Simulation summary

interstitial C at the coincidence interface of Si-terminated CoSi2(111) with Ta-terminated WC-type TaN(0001), one solute atom per 0.86 nm², matched at 7:12 surface cells, rotated by 10.9°, TaN strained by -2.2% and -2.2% | PBEsol (remark: not checked against measurements; an idealized interface, with no sites tried inside the TaN; it's nearly two separate defects in one place) | segregation energy from its most stable form, which pushes one Co off its site into an interstice, in bulk CoSi2 (negative if bound) (most stable site): -1.59 eV
interstitial F at the coincidence interface of Si-terminated CoSi2(111) with bcc Ta(110), most stable interstitial site, one solute atom per 1.22 nm², matched at 5:8 surface cells, rotated by 24.7°, Ta strained by 0.5% and -1.5% | r²SCAN (remark: not checked against measurements; an idealized interface, with no sites tried inside the Ta) | segregation energy from its most stable form, which pushes one Co off its site into an interstice, in bulk CoSi2 (negative if bound): -1.15 eV
interstitial carbon at the commensurate interface between Ru(0001) and silicon-terminated CoSi₂(111), one solute atom per 0.86 nm², matched at 7:13 surface cells, rotated by 5.2°, Ru strained by 2% and 2% | RPBE (remark: not checked against measurements; an idealized interface, with no sites tried inside the Ru; it's nearly two separate defects in one place; it has slipped into the other material's first layer) | segregation energy from its most stable form, which pushes one Co off its site into an interstice, in bulk CoSi2 (negative if bound) (most stable site): -2.04 eV